{"formula": "potassium triselenide (K2Se3)", "sg": "Aea2, #41", "xc": "hybrid DFT (HSE06)", "calculated least direct gap [eV]": 1.58, "calculated band gap with spin-orbit coupling [eV]": 1.57}
{"formula": "Al2Os", "sg": "I4/mmm, #139", "xc": "DFT (r2SCAN)", "calculated least direct gap [eV]": 1.46}